Computed values

r2SCAN+rVV10 (on a learned potential's structures, which DFT didn't relax again where its forces were small, with any size correction from that potential's own relaxations) run on CsCl-type RbH, ion: H, by: vacancy, directions: 3 finished: migration barrier for H by vacancies in all three directions = 0.26 eV